{"compound": "low-density a-InGaZnO4 (ρ = 4.75 g/cm³)", "system": "O atom (bonded to 1 In, 1 Ga and 1 Zn; 3.21 Å from the defect) at interstitial H (charge +1; as a hydroxyl; nearest metals In at 2.6 Å, In at 2.6 Å, Ga at 2.8 Å, Zn at 3.4 Å and In at 3.5 Å)", "method": "HSE06 on r²SCAN geometries", "remark": "such values missed their lab check; a learned potential made the glass", "quadrupole coupling C_Q of ¹⁷O [MHz]": 5.13}